BaN₂Rh₂Sr [P4̄m2] / DFT-r2SCAN / visible transmittance T_vis at a film thickness of 10 nm 56 %
Ga₃Sr [P6₃/mmc] / DFT-r2SCAN / visible transmittance T_vis at a film thickness of 10 nm 22 %
Ba2Bi3 [Immm] / r²SCAN+rVV10 / visible transmittance T_vis at a film thickness of 10 nm 29 %
SeSnY [I4/mmm] / r²SCAN+rVV10 / visible transmittance T_vis at a film thickness of 10 nm 46 %
HKPo [Pm] / r²SCAN+rVV10 / visible transmittance T_vis at a film thickness of 10 nm 85 %
BaIr₂N₂Sr [P4̄m2] / DFT-r2SCAN / visible transmittance T_vis at a film thickness of 10 nm 50 %
BiF₂Sr₂ [I4/mmm] / DFT-r2SCAN / visible transmittance T_vis at a film thickness of 10 nm 84 %
I₆SnTe [C2/m] / r²SCAN+rVV10 / visible transmittance T_vis at a film thickness of 10 nm 44 %
C₂InSc₄Si [P6̄m2] / DFT-r2SCAN / visible transmittance T_vis at a film thickness of 10 nm 33 %
ZnSbN [Cm] / r²SCAN+rVV10 / visible transmittance T_vis at a film thickness of 10 nm 60 %
K2RhN2 [P-3m1] / DFT-r2SCAN / visible transmittance T_vis at a film thickness of 10 nm 47 %
1T-S₂Ta / r²SCAN+rVV10 / visible transmittance T_vis at a film thickness of 10 nm 51 %
CsInO [Cmce] / r²SCAN+rVV10 / visible transmittance T_vis at a film thickness of 10 nm 74 %
PdSn [P6₃/mmc] / DFT-r2SCAN / visible transmittance T_vis at a film thickness of 10 nm 25 %
FrKTe₄ [P4/mmm] / r²SCAN+rVV10 / visible transmittance T_vis at a film thickness of 10 nm 66 %
AgNiF2 [R-3m] / r²SCAN+U+rVV10 / visible transmittance T_vis at a film thickness of 10 nm 84 %
CuHTe [P1̄] / r²SCAN+rVV10 / visible transmittance T_vis at a film thickness of 10 nm 71 %
BaPPt [P6̄m2] / DFT-r2SCAN / visible transmittance T_vis at a film thickness of 10 nm 46 %
HPoRb [Amm2] / r²SCAN+rVV10 / visible transmittance T_vis at a film thickness of 10 nm 76 %
Ca2AgGaN [P21/m] / DFT-r2SCAN / visible transmittance T_vis at a film thickness of 10 nm 41 %
AgSeTe [R3m] / r²SCAN+rVV10 / visible transmittance T_vis at a film thickness of 10 nm 60 %
BiP [C2/m] / r²SCAN+rVV10 / visible transmittance T_vis at a film thickness of 10 nm 37 %
LiRh [P-6m2] / DFT-r2SCAN / visible transmittance T_vis at a film thickness of 10 nm 22 %
Ac₂I₂S [R3̄m] / r²SCAN+rVV10 / visible transmittance T_vis at a film thickness of 10 nm 65 %
CaIrN [P4₂/mmc] / DFT-r2SCAN / visible transmittance T_vis at a film thickness of 10 nm 47 %
CsK₂P₂Pt₃ [R3̄m] / r²SCAN+rVV10 / visible transmittance T_vis at a film thickness of 10 nm 50 %
FrHPo [Amm2] / r²SCAN+rVV10 / visible transmittance T_vis at a film thickness of 10 nm 80 %
PPtRb [P6̄m2] / r²SCAN+rVV10 / visible transmittance T_vis at a film thickness of 10 nm 54 %
Ba₂Se₃Te [Immm] / r²SCAN+rVV10 / visible transmittance T_vis at a film thickness of 10 nm 68 %
BaPt2In [R-3m] / DFT-r2SCAN / visible transmittance T_vis at a film thickness of 10 nm 43 %
Cl₂Po₂Th [C2/m] / r²SCAN+rVV10 / visible transmittance T_vis at a film thickness of 10 nm 62 %
NO₂ReSr [Pmma] / DFT-r2SCAN / visible transmittance T_vis at a film thickness of 10 nm 56 %